{"compound": "Sn2P2S6", "space_group": "Pc", "method": "r2SCAN+rVV10", "lowest optical vibration at Γ [cm⁻¹]": 27, "highest vibration at Γ, without the longitudinal shift [cm⁻¹]": 622}
{"compound": "monoclinic AgBrCl", "space_group": "C2/m", "method": "r2SCAN+rVV10", "lowest optical vibration at Γ [cm⁻¹]": 34, "highest vibration at Γ, with the longitudinal shift [cm⁻¹]": 249}
{"compound": "Au4I3Cl", "space_group": "Cmm2", "method": "r2SCAN+rVV10", "lowest optical vibration at Γ [cm⁻¹]": 19, "highest vibration at Γ, with the longitudinal shift [cm⁻¹]": 301}
{"compound": "Tl2Ag2SiS4", "space_group": "C2/c", "method": "r2SCAN+rVV10", "lowest optical vibration at Γ [cm⁻¹]": 23, "highest vibration at Γ, without the longitudinal shift [cm⁻¹]": 516}